Relaxed structures from a DFT study of a Ga vacancy near the interface of pseudomorphic Al0.25Ga0.75N on GaN(0001)

They can include metastable forms and reference structures, such as a clean host or a free molecule. Learned potentials proposed many of the starting structures, and made any amorphous part.

A periodic cell (Al20Ga139N160, charge +3), relaxed in r2SCAN:
319
Lattice="12.7344 0 0 0 11.0283 0 0 0 25.7721" pbc="T T T"
N 3.178 1.85 0.669
N 6.34 1.847 0.727
N 9.517 1.852 0.667
N 1.592 4.611 0.726
N 4.754 4.598 0.731
N 7.935 4.601 0.715
N 11.118 4.618 0.713
N 3.175 7.372 0.732
N 6.35 7.357 0.674
N 9.534 7.362 0.716
N 12.726 7.371 0.684
N 1.586 10.108 0.714
N 4.757 10.12 0.736
N 7.945 10.117 0.717
N 11.132 10.102 0.721
N 12.714 1.854 0.763
Ga 1.613 0.913 1.259
Ga 4.752 0.929 1.347
Ga 7.93 0.926 1.325
Ga 11.078 0.911 1.262
Ga 3.174 3.668 1.344
Ga 6.348 3.684 1.343
Ga 9.525 3.688 1.317
Ga 12.717 3.735 1.278
Ga 4.767 6.441 1.336
Ga 7.936 6.442 1.323
Ga 1.582 6.458 1.33
Ga 11.132 6.463 1.324
Ga 0 9.199 1.339
Ga 6.353 9.187 1.327
Ga 9.527 9.192 1.332
Ga 3.172 9.201 1.36
N 1.566 0.935 3.272
N 4.718 0.93 3.337
N 7.926 0.928 3.299
N 11.089 0.923 3.29
N 3.153 3.642 3.341
N 6.342 3.682 3.307
N 9.532 3.69 3.291
N 12.711 3.718 3.302
N 1.579 6.449 3.303
N 4.753 6.433 3.308
N 7.943 6.439 3.291
N 11.144 6.464 3.299
N 0.018 9.231 3.337
N 3.15 9.225 3.345
N 6.354 9.187 3.295
N 9.54 9.202 3.299
Ga 12.695 1.859 3.473
Ga 6.328 1.847 3.925
Ga 9.501 1.863 3.902
Ga 1.59 4.618 3.908
Ga 4.75 4.591 3.934
Ga 7.93 4.606 3.92
Ga 11.104 4.63 3.899
Ga 6.352 7.349 3.928
Ga 0.001 7.381 3.932
Ga 3.175 7.371 3.927
Ga 9.53 7.361 3.908
Ga 4.777 10.109 3.934
Ga 7.94 10.113 3.918
Ga 11.127 10.107 3.902
Ga 3.117 1.809 3.979
Ga 1.59 10.18 3.973
N 6.298 1.836 5.887
N 9.518 1.867 5.868
N 4.702 4.536 5.897
N 1.587 4.611 5.872
N 7.934 4.585 5.881
N 11.117 4.628 5.868
N 6.354 7.322 5.886
N 0.032 7.445 5.898
N 3.18 7.401 5.888
N 9.538 7.353 5.871
N 4.819 10.087 5.887
N 7.964 10.112 5.882
N 11.155 10.122 5.867
N 2.962 1.604 6.046
N 1.695 10.417 6.043
Ga 7.878 0.913 6.529
Ga 6.336 3.672 6.535
Ga 9.519 3.703 6.54
Ga 4.757 6.412 6.53
Ga 7.945 6.418 6.529
Ga 1.617 6.504 6.54
Ga 11.139 6.523 6.529
Ga 6.387 9.155 6.533
Ga 9.521 9.161 6.529
N 1.713 0.85 6.573
Ga 10.831 0.768 6.618
Ga 4.759 0.851 6.566
Ga 3.114 3.615 6.564
Ga 12.718 4.029 6.623
Ga 3.249 9.229 6.566
Ga 0.035 9.299 6.562
N 1.688 0.864 8.156
N 4.82 0.89 8.49
N 7.982 0.914 8.468
N 11.157 0.913 8.452
N 0.013 3.673 8.457
N 3.186 3.656 8.481
N 6.376 3.665 8.479
N 9.559 3.677 8.473
N 1.605 6.423 8.474
N 4.787 6.413 8.473
N 7.975 6.426 8.473
N 11.162 6.431 8.467
N 0.024 9.196 8.479
N 3.231 9.164 8.492
N 6.397 9.173 8.477
N 9.575 9.187 8.47
Ga 0.058 1.806 8.999
Ga 3.236 1.814 9.071
Ga 6.393 1.833 9.14
Ga 9.545 1.857 9.145
Ga 4.792 4.585 9.13
Ga 7.958 4.597 9.133
Ga 11.123 4.602 9.146
Ga 0.018 7.346 9.13
Ga 3.211 7.329 9.14
Ga 6.381 7.337 9.128
Ga 9.557 7.343 9.133
Ga 1.642 10.078 9.074
Ga 7.975 10.101 9.133
Ga 11.162 10.079 9.149
Ga 1.63 4.599 9.151
Ga 4.82 10.085 9.151
N 0.042 1.814 10.958
N 3.188 1.817 11.01
N 1.611 10.12 11.015
N 6.385 1.828 11.075
N 9.571 1.833 11.064
N 1.606 4.59 11.069
N 4.782 4.585 11.068
N 7.974 4.589 11.071
N 11.156 4.589 11.068
N 0.016 7.35 11.061
N 3.195 7.339 11.074
N 6.379 7.341 11.066
N 9.566 7.343 11.069
N 4.8 10.098 11.08
N 7.975 10.104 11.07
N 11.161 10.105 11.067
Ga 1.611 0.912 11.704
Ga 4.787 0.91 11.714
Ga 7.975 0.909 11.731
Ga 11.172 0.919 11.697
Ga 0.016 3.653 11.685
Ga 3.198 3.656 11.711
Ga 6.379 3.67 11.718
Ga 9.559 3.672 11.731
Ga 1.602 6.43 11.731
Ga 4.79 6.423 11.73
Ga 7.969 6.427 11.729
Ga 11.16 6.433 11.729
Ga 0.025 9.188 11.711
Ga 3.199 9.185 11.703
Ga 6.387 9.175 11.732
Ga 9.563 9.183 11.719
N 1.631 0.933 13.647
N 11.131 0.937 13.645
N 0.009 3.66 13.62
N 6.377 3.672 13.65
N 3.189 9.187 13.637
N 9.564 9.186 13.649
N 4.75 0.934 13.66
N 8.002 0.932 13.672
N 3.192 3.629 13.656
N 9.561 3.636 13.67
N 1.569 6.443 13.671
N 4.815 6.445 13.673
N 7.939 6.447 13.673
N 11.185 6.446 13.67
N 6.379 9.149 13.675
N 0.016 9.153 13.655
Ga 0.012 1.833 14.295
Al 3.192 1.832 14.28
Ga 6.375 1.834 14.298
Al 9.565 1.833 14.28
Ga 1.599 4.584 14.289
Ga 4.782 4.588 14.298
Ga 7.967 4.591 14.303
Ga 11.157 4.587 14.293
Al 0.01 7.35 14.283
Ga 3.192 7.349 14.298
Al 6.376 7.346 14.289
Ga 9.561 7.348 14.302
Ga 1.603 10.107 14.295
Ga 4.783 10.105 14.294
Ga 7.97 10.104 14.303
Ga 11.156 10.108 14.29
N 3.186 1.835 16.167
N 9.56 1.835 16.168
N 0.007 1.871 16.241
N 6.372 1.87 16.245
N 1.564 4.573 16.238
N 4.808 4.574 16.245
N 7.934 4.574 16.249
N 11.182 4.574 16.242
N 6.372 7.349 16.175
N 0.005 7.353 16.17
N 3.188 7.387 16.245
N 9.557 7.386 16.249
N 1.628 10.092 16.242
N 4.748 10.089 16.243
N 7.996 10.089 16.249
N 11.119 10.092 16.239
Ga 1.603 0.921 16.858
Ga 4.772 0.92 16.855
Ga 7.971 0.922 16.856
Ga 11.142 0.921 16.857
Al 0.005 3.674 16.852
Ga 3.186 3.666 16.856
Al 6.37 3.674 16.851
Ga 9.557 3.666 16.855
Ga 1.59 6.434 16.853
Ga 4.785 6.434 16.856
Ga 7.957 6.435 16.859
Ga 11.155 6.434 16.855
Ga 0.005 9.183 16.856
Al 3.187 9.189 16.851
Ga 6.371 9.181 16.856
Al 9.557 9.19 16.851
N 0 3.676 18.743
N 6.366 3.677 18.741
N 3.182 9.191 18.742
N 9.552 9.192 18.742
N 1.623 0.939 18.813
N 4.741 0.939 18.811
N 7.992 0.94 18.811
N 11.111 0.939 18.812
N 3.182 3.638 18.811
N 9.552 3.639 18.812
N 1.559 6.452 18.809
N 4.807 6.453 18.811
N 7.926 6.453 18.813
N 11.176 6.452 18.811
N 0 9.154 18.811
N 6.366 9.153 18.811
Ga -0.001 1.846 19.417
Al 3.183 1.839 19.415
Ga 6.366 1.846 19.412
Al 9.55 1.839 19.414
Ga 1.585 4.593 19.415
Ga 4.78 4.593 19.413
Ga 7.952 4.593 19.413
Ga 11.148 4.593 19.415
Al 0 7.353 19.411
Ga 3.183 7.359 19.413
Al 6.365 7.354 19.413
Ga 9.551 7.36 19.413
Ga 1.598 10.107 19.415
Ga 4.769 10.107 19.413
Ga 7.963 10.107 19.412
Ga 11.137 10.108 19.415
N 3.177 1.841 21.31
N 9.546 1.841 21.31
N 6.36 7.356 21.307
N 12.731 7.356 21.305
N 6.36 1.88 21.375
N 12.729 1.881 21.384
N 1.553 4.581 21.381
N 4.802 4.58 21.376
N 7.919 4.579 21.376
N 11.171 4.581 21.38
N 3.179 7.394 21.376
N 9.546 7.394 21.375
N 1.62 10.096 21.38
N 4.738 10.094 21.375
N 7.985 10.094 21.376
N 11.105 10.095 21.38
Ga 1.592 0.927 21.973
Ga 4.765 0.924 21.969
Ga 7.955 0.926 21.968
Ga 11.13 0.926 21.972
Ga 3.179 3.674 21.968
Al 6.359 3.68 21.973
Ga 9.542 3.675 21.966
Al 12.729 3.682 21.977
Ga 1.582 6.443 21.972
Ga 4.775 6.44 21.972
Ga 7.946 6.441 21.968
Ga 11.144 6.444 21.967
Al 3.181 9.193 21.972
Ga 6.36 9.187 21.971
Al 9.543 9.194 21.971
Ga 12.729 9.186 21.966
N 4.73 0.942 23.937
N 7.977 0.945 23.936
N 3.175 3.643 23.937
N 9.537 3.645 23.935
N 6.352 3.681 23.876
N 12.725 3.685 23.888
N 1.55 6.463 23.944
N 4.798 6.457 23.941
N 7.912 6.46 23.935
N 11.169 6.465 23.937
N 3.178 9.196 23.875
N 6.354 9.157 23.941
N 9.539 9.197 23.873
N 12.726 9.155 23.936
N 1.614 0.946 23.952
N 11.096 0.945 23.952
Al 3.181 1.848 24.526
Ga 6.351 1.847 24.527
Al 9.528 1.848 24.524
Ga 12.721 1.85 24.519
Ga 1.59 4.606 24.518
Ga 4.767 4.6 24.53
Ga 7.939 4.601 24.52
Ga 11.126 4.609 24.51
Ga 3.178 7.366 24.531
Al 6.355 7.358 24.536
Ga 9.537 7.362 24.52
Al 12.726 7.361 24.538
Ga 1.588 10.104 24.513
Ga 4.762 10.115 24.532
Ga 7.948 10.114 24.521
Ga 11.13 10.103 24.515

A periodic cell (Al20Ga139N160, charge +1, net moment 2 μB), relaxed in r2SCAN:
319
Lattice="12.7344 0 0 0 11.0283 0 0 0 25.7721" pbc="T T T"
N 0.014 1.838 0.722
N 6.379 1.848 0.715
N 9.562 1.841 0.669
N 3.205 1.853 0.656
N 1.599 4.594 0.724
N 4.787 4.607 0.716
N 7.969 4.6 0.714
N 11.158 4.593 0.722
N 0.005 7.354 0.675
N 3.184 7.365 0.722
N 6.371 7.361 0.671
N 9.557 7.353 0.717
N 1.594 10.121 0.722
N 4.772 10.118 0.722
N 7.962 10.112 0.715
N 11.14 10.107 0.714
Ga 1.631 0.942 1.313
Ga 4.782 0.936 1.329
Ga 7.974 0.925 1.331
Ga 11.144 0.919 1.325
Ga 0.01 3.672 1.35
Ga 3.2 3.677 1.33
Ga 6.379 3.686 1.342
Ga 9.559 3.673 1.334
Ga 1.592 6.438 1.337
Ga 4.784 6.449 1.336
Ga 7.956 6.441 1.334
Ga 11.152 6.434 1.338
Ga 3.181 9.2 1.349
Ga 6.367 9.193 1.335
Ga 9.548 9.188 1.343
Ga 12.733 9.187 1.327
N 4.797 0.942 3.297
N 7.98 0.924 3.292
N 11.161 0.908 3.293
N 1.673 0.963 3.289
N 0.02 3.644 3.324
N 3.211 3.689 3.298
N 6.382 3.693 3.296
N 9.566 3.673 3.296
N 1.593 6.428 3.303
N 7.954 6.442 3.294
N 11.154 6.422 3.304
N 4.771 6.462 3.297
N 3.159 9.217 3.322
N 6.354 9.205 3.297
N 9.542 9.182 3.3
N 12.733 9.195 3.296
Ga 0.045 1.788 3.878
Ga 9.57 1.838 3.926
Ga 6.398 1.857 3.921
Ga 1.61 4.587 3.925
Ga 4.8 4.626 3.924
Ga 7.976 4.604 3.925
Ga 11.162 4.577 3.932
Ga 9.553 7.342 3.928
Ga 0.006 7.351 3.928
Ga 3.174 7.373 3.932
Ga 6.367 7.369 3.933
Ga 4.766 10.132 3.923
Ga 7.953 10.114 3.926
Ga 11.127 10.096 3.924
Ga 1.567 10.167 3.876
Ga 3.251 1.88 3.986
N 0.158 1.525 5.877
N 9.582 1.826 5.884
N 6.386 1.866 5.874
N 1.642 4.525 5.883
N 11.215 4.514 5.893
N 4.794 4.636 5.877
N 7.989 4.602 5.881
N 0.016 7.345 5.887
N 9.559 7.317 5.886
N 3.136 7.437 5.892
N 6.35 7.386 5.888
N 7.932 10.111 5.883
N 11.088 10.066 5.882
N 4.707 10.198 5.88
N 1.394 10.388 5.874
N 1.164 0.663 6.408
Ga 7.956 0.919 6.523
Ga 4.713 1.045 6.468
Ga 0.085 3.584 6.546
Ga 3.262 3.58 6.471
Ga 6.389 3.705 6.516
Ga 9.571 3.665 6.529
Ga 1.604 6.409 6.529
Ga 7.946 6.438 6.524
Ga 11.156 6.39 6.523
Ga 4.751 6.478 6.523
Ga 6.322 9.231 6.523
Ga 9.502 9.154 6.53
Ga 3.129 9.3 6.543
Ga 11.104 0.839 6.552
Ga 12.649 9.168 6.551
N 4.755 0.941 8.431
N 3.192 3.656 8.433
N 7.949 0.917 8.47
N 11.129 0.902 8.482
N 0.004 3.641 8.473
N 6.367 3.684 8.467
N 9.548 3.669 8.476
N 1.584 6.413 8.472
N 4.758 6.443 8.468
N 7.944 6.435 8.473
N 11.136 6.415 8.47
N 3.148 9.205 8.471
N 6.337 9.203 8.47
N 9.53 9.179 8.48
N 12.714 9.175 8.481
N 1.583 0.913 8.722
Ga 3.192 1.847 9.128
Ga 6.357 1.844 9.101
Ga 9.536 1.833 9.123
Ga 1.603 4.572 9.105
Ga 4.772 4.599 9.099
Ga 7.957 4.598 9.118
Ga 11.141 4.58 9.115
Ga 9.541 7.338 9.119
Ga 12.725 7.33 9.121
Ga 3.169 7.353 9.112
Ga 6.353 7.36 9.111
Ga 4.752 10.133 9.103
Ga 7.938 10.109 9.119
Ga 11.121 10.093 9.138
Ga 12.705 1.823 9.152
Ga 1.561 10.089 9.151
N 3.185 1.842 11.081
N 6.356 1.833 11.055
N 9.54 1.833 11.067
N 12.71 1.834 11.1
N 1.591 4.587 11.057
N 4.765 4.596 11.054
N 7.956 4.594 11.067
N 11.137 4.589 11.065
N 9.544 7.343 11.069
N 12.725 7.343 11.065
N 3.174 7.35 11.061
N 6.358 7.354 11.059
N 1.573 10.091 11.099
N 4.762 10.116 11.056
N 7.945 10.108 11.068
N 11.132 10.103 11.08
Ga 1.585 0.916 11.712
Ga 4.769 0.92 11.72
Ga 7.947 0.918 11.712
Ga 11.124 0.913 11.732
Ga 3.181 3.676 11.72
Ga 6.358 3.674 11.695
Ga 9.545 3.671 11.714
Ga 12.729 3.675 11.712
Ga 1.585 6.427 11.71
Ga 4.769 6.433 11.707
Ga 7.947 6.432 11.712
Ga 11.135 6.426 11.716
Ga 3.177 9.186 11.71
Ga 6.352 9.19 11.708
Ga 9.535 9.183 11.707
Ga 12.719 9.175 11.731
N 6.36 3.674 13.64
N 9.541 9.187 13.649
N 1.617 0.935 13.672
N 4.74 0.934 13.673
N 7.982 0.936 13.668
N 11.102 0.932 13.682
N 3.179 3.642 13.673
N 9.545 3.638 13.67
N 12.73 3.677 13.652
N 1.555 6.448 13.666
N 4.8 6.449 13.664
N 7.92 6.449 13.668
N 11.166 6.447 13.671
N 12.724 9.149 13.681
N 3.179 9.188 13.651
N 6.358 9.154 13.665
Al 3.178 1.837 14.278
Ga 6.361 1.839 14.292
Al 9.542 1.836 14.282
Ga 12.729 1.836 14.293
Ga 1.587 4.594 14.296
Ga 4.772 4.595 14.291
Ga 7.952 4.593 14.288
Ga 11.136 4.592 14.295
Ga 3.178 7.349 14.291
Ga 9.543 7.349 14.292
Al 12.728 7.346 14.282
Al 6.36 7.352 14.274
Ga 1.586 10.107 14.292
Ga 4.769 10.108 14.295
Ga 7.95 10.108 14.29
Ga 11.132 10.104 14.299
N 3.18 1.838 16.171
N 9.546 1.838 16.173
N 6.364 1.874 16.246
N 12.73 1.873 16.247
N 1.558 4.577 16.248
N 4.804 4.578 16.245
N 7.924 4.577 16.243
N 11.169 4.576 16.248
N 12.731 7.349 16.173
N 3.18 7.386 16.245
N 6.363 7.352 16.167
N 9.547 7.387 16.246
N 1.619 10.09 16.247
N 4.741 10.091 16.247
N 7.985 10.091 16.245
N 11.107 10.089 16.251
Al 6.364 3.676 16.848
Al 12.731 3.675 16.849
Al 3.179 9.189 16.848
Al 9.546 9.189 16.849
Ga 1.595 0.922 16.852
Ga 4.766 0.923 16.852
Ga 7.961 0.922 16.853
Ga 11.132 0.922 16.853
Ga 3.181 3.668 16.852
Ga 9.546 3.669 16.853
Ga 1.583 6.436 16.854
Ga 4.778 6.437 16.852
Ga 7.948 6.436 16.851
Ga 11.145 6.436 16.854
Ga 6.363 9.182 16.852
Ga 12.731 9.181 16.853
N -0.001 3.677 18.741
N 6.366 3.677 18.739
N 3.182 9.191 18.74
N 9.548 9.19 18.741
N 1.624 0.939 18.81
N 4.741 0.939 18.809
N 7.991 0.939 18.809
N 11.108 0.939 18.81
N 3.183 3.639 18.809
N 9.549 3.639 18.809
N 1.558 6.453 18.811
N 4.807 6.454 18.808
N 7.924 6.453 18.808
N 11.174 6.453 18.81
N 6.365 9.153 18.808
N 12.733 9.152 18.81
Ga -0.001 1.845 19.413
Al 3.183 1.839 19.412
Ga 6.367 1.846 19.412
Al 9.55 1.839 19.412
Ga 1.585 4.593 19.413
Ga 4.781 4.594 19.412
Ga 7.952 4.593 19.413
Ga 11.147 4.592 19.413
Al -0.001 7.353 19.413
Ga 3.183 7.36 19.414
Al 6.366 7.353 19.412
Ga 9.549 7.359 19.413
Ga 1.596 10.107 19.413
Ga 4.768 10.107 19.412
Ga 7.963 10.107 19.413
Ga 11.135 10.106 19.413
N 3.186 1.841 21.303
N 9.553 1.84 21.303
N 0.002 7.354 21.305
N 6.368 7.355 21.303
N 0.002 1.878 21.373
N 6.37 1.879 21.372
N 1.56 4.579 21.373
N 4.811 4.58 21.372
N 7.928 4.579 21.372
N 11.178 4.578 21.373
N 3.184 7.393 21.374
N 9.552 7.391 21.373
N 1.626 10.092 21.374
N 4.743 10.092 21.372
N 7.992 10.092 21.373
N 11.111 10.092 21.374
Ga 1.6 0.925 21.971
Ga 4.773 0.924 21.97
Ga 7.968 0.925 21.972
Ga 11.139 0.924 21.972
Al 0.002 3.678 21.975
Ga 3.186 3.673 21.97
Al 6.369 3.679 21.973
Ga 9.553 3.671 21.973
Ga 1.587 6.439 21.975
Ga 4.783 6.44 21.973
Ga 7.954 6.439 21.973
Ga 11.15 6.438 21.974
Ga 0.001 9.184 21.974
Al 3.185 9.193 21.975
Ga 6.368 9.185 21.973
Al 9.551 9.191 21.974
N 1.633 0.944 23.934
N 4.748 0.942 23.93
N 8 0.943 23.933
N 11.114 0.941 23.935
N 3.189 3.644 23.931
N 9.557 3.639 23.934
N 0.006 3.678 23.873
N 6.372 3.681 23.87
N 1.561 6.456 23.938
N 4.812 6.46 23.935
N 7.927 6.457 23.933
N 11.181 6.455 23.935
N 0.004 9.152 23.936
N 3.185 9.195 23.873
N 6.368 9.155 23.934
N 9.552 9.192 23.87
Ga 0.006 1.844 24.529
Al 3.194 1.846 24.528
Ga 6.374 1.847 24.527
Al 9.557 1.841 24.538
Ga 1.594 4.596 24.532
Ga 4.785 4.6 24.529
Ga 7.962 4.598 24.529
Ga 11.152 4.595 24.532
Al 0.003 7.354 24.542
Ga 3.186 7.362 24.532
Al 6.37 7.358 24.54
Ga 9.554 7.357 24.53
Ga 1.598 10.112 24.529
Ga 4.774 10.113 24.531
Ga 7.965 10.111 24.529
Ga 11.14 10.108 24.527

A periodic cell (Al20Ga139N160, charge -3), relaxed in r2SCAN:
319
Lattice="12.7344 0 0 0 11.0283 0 0 0 25.7721" pbc="T T T"
N -0.001 1.841 0.699
N 3.183 1.84 0.653
N 6.367 1.841 0.706
N 9.548 1.84 0.66
N 1.589 4.599 0.699
N 4.778 4.595 0.707
N 7.957 4.593 0.715
N 11.141 4.596 0.707
N -0.001 7.351 0.659
N 3.183 7.354 0.704
N 6.367 7.352 0.666
N 9.55 7.354 0.712
N 1.593 10.109 0.698
N 4.775 10.108 0.698
N 7.96 10.109 0.71
N 11.138 10.108 0.698
Ga 1.597 0.923 1.366
Ga 4.764 0.922 1.354
Ga 7.964 0.925 1.359
Ga 11.14 0.922 1.354
Ga 0.003 3.676 1.366
Ga 3.179 3.669 1.355
Ga 6.362 3.674 1.372
Ga 9.554 3.667 1.36
Ga 1.585 6.438 1.359
Ga 4.776 6.436 1.359
Ga 7.952 6.436 1.357
Ga 11.152 6.436 1.359
Ga 0 9.187 1.354
Ga 3.181 9.194 1.365
Ga 6.363 9.187 1.355
Ga 9.553 9.193 1.367
N 1.593 0.922 3.281
N 4.775 0.913 3.278
N 7.96 0.921 3.298
N 11.136 0.913 3.277
N 0.005 3.687 3.286
N 3.177 3.685 3.278
N 6.363 3.673 3.309
N 9.553 3.671 3.301
N 1.589 6.447 3.298
N 4.776 6.434 3.298
N 7.956 6.429 3.301
N 11.144 6.434 3.298
N 3.192 9.193 3.284
N 6.37 9.186 3.297
N 9.547 9.188 3.304
N 12.724 9.191 3.277
Ga 9.554 7.35 3.949
Ga 4.766 10.116 3.947
Ga 7.957 10.112 3.948
Ga 11.152 10.116 3.947
Ga 0.016 1.832 4.004
Ga 3.165 1.833 4.007
Ga 6.35 1.827 3.962
Ga 9.566 1.828 3.965
Ga 1.592 4.597 3.95
Ga 4.758 4.587 3.962
Ga 7.959 4.586 3.952
Ga 11.157 4.588 3.962
Ga 0.002 7.371 3.965
Ga 3.18 7.37 3.962
Ga 6.362 7.351 3.952
Ga 1.59 10.129 4.003
N 3.325 1.927 5.843
N 12.59 1.927 5.841
N 1.591 9.944 5.841
N 6.391 1.823 5.903
N 9.526 1.824 5.905
N 1.591 4.612 5.893
N 4.794 4.622 5.903
N 7.958 4.592 5.901
N 11.122 4.622 5.903
N 3.209 7.334 5.903
N 12.707 7.334 5.905
N 6.377 7.36 5.9
N 9.539 7.36 5.898
N 4.784 10.105 5.892
N 7.958 10.105 5.898
N 11.133 10.105 5.892
Ga 4.722 0.934 6.517
Ga 7.958 0.917 6.533
Ga 11.195 0.933 6.517
Ga 0.011 3.635 6.514
Ga 3.17 3.636 6.515
Ga 6.353 3.66 6.519
Ga 9.563 3.66 6.519
Ga 1.591 6.444 6.518
Ga 4.78 6.434 6.532
Ga 7.958 6.43 6.528
Ga 11.135 6.434 6.532
Ga 0.035 9.224 6.517
Ga 3.146 9.223 6.516
Ga 6.358 9.2 6.529
Ga 9.558 9.2 6.529
N 4.784 0.917 8.491
N 7.958 0.916 8.498
N 11.132 0.917 8.491
N 3.187 3.689 8.49
N 6.367 3.674 8.491
N 9.548 3.674 8.489
N 12.728 3.689 8.492
N 1.591 6.436 8.489
N 4.782 6.435 8.497
N 7.958 6.433 8.491
N 11.133 6.435 8.498
N 3.19 9.183 8.493
N 6.368 9.192 8.493
N 9.548 9.191 8.496
N 12.725 9.183 8.491
N 1.591 0.92 8.73
Ga 0.026 1.824 9.071
Ga 3.155 1.825 9.069
Ga 6.358 1.831 9.108
Ga 9.558 1.832 9.106
Ga 1.592 4.589 9.101
Ga 4.767 4.592 9.107
Ga 7.959 4.59 9.108
Ga 11.146 4.592 9.107
Ga 0 7.359 9.103
Ga 3.181 7.358 9.106
Ga 6.365 7.356 9.112
Ga 9.551 7.354 9.115
Ga 1.59 10.141 9.071
Ga 4.762 10.117 9.106
Ga 7.957 10.111 9.115
Ga 11.155 10.118 9.107
N 6.373 1.836 11.083
N 9.543 1.839 11.078
N 3.215 1.858 11.096
N 12.701 1.855 11.101
N 1.593 4.598 11.083
N 4.779 4.602 11.082
N 7.96 4.598 11.08
N 11.132 4.602 11.082
N 3.187 7.343 11.082
N 12.729 7.346 11.077
N 6.37 7.355 11.079
N 9.546 7.353 11.085
N 1.588 10.074 11.102
N 4.778 10.11 11.085
N 7.956 10.111 11.085
N 11.142 10.11 11.085
Ga 1.592 0.921 11.604
Ga 4.771 0.925 11.703
Ga 7.96 0.922 11.703
Ga 11.141 0.925 11.703
Ga 3.185 3.674 11.7
Ga 6.365 3.675 11.69
Ga 9.551 3.673 11.7
Ga 12.73 3.675 11.69
Ga 1.589 6.433 11.698
Ga 4.777 6.434 11.701
Ga 7.956 6.434 11.704
Ga 11.142 6.434 11.701
Ga 0.003 9.186 11.703
Ga 3.178 9.188 11.691
Ga 6.363 9.193 11.704
Ga 9.553 9.194 11.693
N 1.622 0.938 13.645
N 4.75 0.934 13.683
N 7.989 0.937 13.679
N 11.104 0.935 13.684
N 3.183 3.649 13.682
N 9.548 3.64 13.677
N 6.367 3.676 13.652
N 12.732 3.684 13.658
N 1.559 6.455 13.677
N 4.808 6.452 13.678
N 7.927 6.45 13.678
N 11.17 6.452 13.678
N 3.189 9.187 13.658
N 6.369 9.154 13.679
N 9.547 9.19 13.654
N 12.727 9.152 13.683
Al 3.176 1.835 14.245
Ga 0.008 1.834 14.255
Ga 6.365 1.838 14.279
Al 9.55 1.838 14.269
Ga 1.591 4.598 14.276
Ga 4.774 4.596 14.278
Ga 7.958 4.594 14.278
Ga 11.142 4.595 14.278
Ga 3.183 7.354 14.277
Al 6.366 7.353 14.268
Ga 9.55 7.353 14.278
Al 12.733 7.354 14.267
Ga 1.591 10.12 14.255
Ga 4.775 10.11 14.278
Ga 7.958 10.11 14.279
Ga 11.141 10.11 14.278
N 3.182 1.838 16.157
N 9.548 1.84 16.17
N -0.001 1.874 16.234
N 6.367 1.876 16.246
N 1.56 4.579 16.245
N 4.807 4.578 16.245
N 7.927 4.578 16.245
N 11.17 4.578 16.245
N 3.183 7.387 16.245
N 6.367 7.353 16.169
N 9.549 7.389 16.245
N 12.733 7.351 16.169
N 1.622 10.092 16.234
N 4.745 10.091 16.246
N 7.989 10.092 16.246
N 11.109 10.091 16.246
Ga 1.596 0.923 16.828
Ga 4.766 0.924 16.834
Ga 7.963 0.923 16.841
Ga 11.139 0.924 16.834
Al -0.001 3.674 16.83
Ga 3.182 3.667 16.833
Al 6.366 3.677 16.837
Ga 9.549 3.67 16.841
Ga 1.585 6.436 16.839
Ga 4.78 6.437 16.84
Ga 7.952 6.437 16.841
Ga 11.147 6.437 16.84
Ga 0.001 9.186 16.833
Al 3.18 9.192 16.83
Ga 6.366 9.184 16.841
Al 9.55 9.191 16.838
N 6.367 3.677 18.732
N 12.732 3.676 18.727
N 3.182 9.191 18.727
N 9.549 9.19 18.732
N 1.624 0.939 18.794
N 4.741 0.939 18.797
N 7.991 0.939 18.802
N 11.108 0.939 18.797
N 3.183 3.638 18.797
N 9.549 3.639 18.801
N 1.557 6.453 18.8
N 4.808 6.453 18.801
N 7.925 6.453 18.802
N 11.174 6.453 18.801
N -0.001 9.152 18.797
N 6.366 9.152 18.802
Ga 0 1.845 19.4
Al 3.182 1.839 19.399
Ga 6.365 1.845 19.404
Al 9.55 1.838 19.403
Ga 1.585 4.591 19.401
Ga 4.779 4.592 19.404
Ga 7.952 4.592 19.407
Ga 11.148 4.592 19.404
Al -0.001 7.354 19.402
Ga 3.183 7.36 19.403
Al 6.366 7.352 19.405
Ga 9.55 7.359 19.407
Ga 1.596 10.108 19.4
Ga 4.768 10.107 19.402
Ga 7.963 10.107 19.406
Ga 11.137 10.107 19.402
N 3.183 1.839 21.286
N 9.549 1.839 21.29
N 6.367 7.352 21.292
N 12.733 7.353 21.288
N -0.001 1.877 21.356
N 6.367 1.877 21.36
N 1.558 4.576 21.357
N 4.808 4.577 21.359
N 7.925 4.577 21.362
N 11.174 4.577 21.359
N 3.183 7.391 21.358
N 9.549 7.391 21.361
N 1.624 10.091 21.355
N 4.742 10.091 21.358
N 7.991 10.091 21.361
N 11.108 10.09 21.358
Ga 1.597 0.924 21.969
Ga 4.767 0.924 21.971
Ga 7.965 0.924 21.974
Ga 11.135 0.924 21.971
Al -0.001 3.677 21.97
Ga 3.182 3.669 21.971
Al 6.366 3.677 21.974
Ga 9.55 3.669 21.974
Ga 1.584 6.438 21.97
Ga 4.781 6.438 21.974
Ga 7.951 6.437 21.977
Ga 11.149 6.438 21.974
Ga -0.001 9.183 21.971
Al 3.182 9.191 21.97
Ga 6.366 9.183 21.974
Al 9.55 9.191 21.973
N 1.626 0.941 23.914
N 4.74 0.94 23.917
N 7.993 0.939 23.921
N 11.106 0.94 23.917
N 3.183 3.637 23.917
N 9.549 3.636 23.922
N 6.367 3.677 23.858
N 12.733 3.678 23.854
N 1.556 6.455 23.916
N 4.81 6.454 23.921
N 7.923 6.453 23.925
N 11.176 6.454 23.921
N -0.001 9.15 23.916
N 6.367 9.149 23.921
N 3.183 9.19 23.853
N 9.548 9.189 23.857
Ga 0 1.844 24.539
Al 3.182 1.839 24.545
Ga 6.366 1.843 24.542
Al 9.55 1.838 24.548
Ga 1.586 4.595 24.538
Ga 4.778 4.593 24.542
Ga 7.954 4.591 24.546
Ga 11.147 4.593 24.542
Al 0 7.353 24.547
Ga 3.182 7.358 24.541
Ga 9.551 7.358 24.544
Ga 1.595 10.109 24.539
Ga 4.769 10.107 24.538
Ga 7.962 10.107 24.543
Ga 11.138 10.107 24.537
Al 6.365 7.352 24.55
